trigonal potassium vanadium tungsten bromide KVWBr₆ [P312] was studied in r2SCAN+rVV10, where its total magnetic moment per atom equals 0.00 μB per atom.